Computed values

ordered PbS0.25Se0.75 (space group C2/m); MACE-MPA-0 (machine-learned potential); bulk modulus B: 45 GPa
Pt2Pb5 (space group R-3m), at the lattice parameters of Pt2Sn5; BEEF-vdW; density of states N(E) averaged over approximately EF ± 0.2 eV: 0.429 states/eV per atom